Calculated properties

[HSE06 ΔSCF on r2SCAN+rVV10 geometries] bare Si(111), with adatoms and rest atoms (2×2), S atom (in SH; bonded to H, and to Si of the surface) of reacted H2S (split into SH (on Si) and H (on Si)), surface coverage 0.65 nm⁻² (remark: not checked against measurements; the real surface's full reconstruction is left out; other products may be lower): S 2p3/2 chemical shift referenced to the sulfur atom bonded to 2 H in the free H2S molecule = -3.02 eV
[DFT (r2SCAN)] a-GaZnO (Ga:Zn = 1:2), Zn atom (bonded to 5 O; 3.91 Å from the defect) at an O vacancy holding one H (charge -1; as H on metal; the missing O was bonded to 1 Ga and 3 Zn; nearest metals Ga at 1.7 Å, Zn at 1.9 Å, Zn at 2.1 Å, Zn at 2.3 Å and Ga at 3.5 Å) (remark: such values missed their lab check; a learned potential made the glass; metals trap two of the electrons, and in HSE06 such forms are almost never as stable as charge +1): ⁶⁷Zn quadrupole coupling constant (C_Q) = 22.5 MHz, electric-field-gradient (EFG) asymmetry η = 0.74
[DFT (r2SCAN)] SiC (space group F-43m), substitutional Sn on the Si site at the Si core of a Lomer dislocation, Burgers vector 1/2⟨110⟩, line along ⟨110⟩, glide plane (001), core structure: 5/7 ring, one defect per 12.3 Å of line (remark: this method missed its lab check in Si; the crystal between the cell's cores is strongly sheared): defect–dislocation binding energy for q = 0, positive for attraction = 1.45 eV
[binary-encounter-Bethe (BEB) theory on G0W0 levels//ωB97X-D3(BJ)] gaseous AlH2(vinyl), name: dihydrido(vinyl)aluminium (remark: not checked against measurements): total electron-impact ionization cross section at 12 eV = 0.440 Å², total electron-impact ionization cross section at 15 eV = 1.75 Å², total electron-impact ionization cross section at 20 eV = 4.10 Å², total electron-impact ionization cross section at 30 eV = 7.12 Å², total electron-impact ionization cross section at 50 eV = 9.13 Å², total electron-impact ionization cross section at 70 eV = 9.29 Å²
[LAK on r2SCAN geometries] amorphous In-Ga oxide (In:Ga = 1:1), O atom (bonded to 2 In and 1 Ga at 1.82 to 2.12 Å), defect-free, quenched sample 7 (remark: such values missed their lab check; a learned potential made the glass): NQCC C_Q for ¹⁷O = 4.49 MHz
[RPBE//rev-vdW-DF2] SiHCl3* → SiCl3* + H* step on CsCl-type RuSi(110) with Ru/Si termination and a PF3 precoverage of 3.1 nm⁻², simulation cell of 0.97 nm² in the surface plane: energy of the activated complex relative to the reactant in the gas phase = 1.46 eV
[a mean-field microkinetic model on r2SCAN+rVV10//rev-vdW-DF2 (worse than guessing on published processes)] thermal ALD of Ir on Ir(100) using CpIr(1,3-butadiene) and H2, doses: 10 Pa for 2 s then 100 Pa for 10 s, with 5 s purges (remark: this model missed its lab check; the model has no sink for the precursor's carbon, so any that stays limits growth): onset temperature of the ALD window in a scan from 50 to 400 °C = 250 °C
[r2SCAN ΔSCF on r2SCAN+rVV10 geometries] clean AlN(10-10) slab, C atom (bonded to 3 F and C; one of 2 alike) of intact adsorbed hexafluoroacetylacetone (enol), surface coverage 1.08 nm⁻² (remark: not checked against measurements; at best metastable, as a reacted form is lower): initial-state part of the C 1s shift (relative to C bonded to 3 F and C in gaseous Hhfac, a mean over 2 such atoms) = 0.19 eV
[LAK on r2SCAN geometries] amorphous 1:1:2 indium-gallium-zinc oxide, In atom (bonded to 5 O and 1 H; to 6 O without the defect; 1.87 Å from the defect) at interstitial H (charge -1; as H on metal; nearest metals Zn at 1.6 Å, In at 1.9 Å, Ga at 2.5 Å, Ga at 3.0 Å and Ga at 3.4 Å) (remark: such values missed their lab check, which had only other elements; a learned potential made the glass; usually not the lowest form at this charge; includes a lasting rearrangement of the glass): C_Q(¹¹⁵In) = -190 MHz
[binary-encounter-Bethe (BEB) theory on G0W0 levels//ωB97X-D3(BJ)] gaseous Ga(hfac), name: (hexafluoroacetylacetonato)gallium (remark: not checked against measurements): electron energy at the ionization cross section maximum = 103 eV
[RPBE on rescaled rev-vdW-DF2 geometries] Sc in place of one Co atom 0.2 Å below the Al/Co-terminated CoAl(110) surface, Sc relaxes off the site (remark: the same calculation in rev-vdW-DF2 missed its lab check on pure metals): E_sub (Sc from Sc(s), Co to FM Co(s)) = -0.13 eV, energy change on moving the impurity to this site from an equivalent site 4.1 Å below the surface = -2.19 eV
[DFT-PBEsol] Al/Ta-substituted BaZrO3 in the perovskite structure (1 Zr-site Al and 1 Zr-site Ta per 8 f.u.), lowest arrangement found, stress-free, space group Pm-3m (remark: not checked against measurements; its symmetry isn't settled): min. optical phonon freq. at Γ (40 atoms/cell, no NAC) = 24 cm⁻¹, Gamma-point frequency of the top optical branch (40-atom cell, nonanalytic term omitted) = 826 cm⁻¹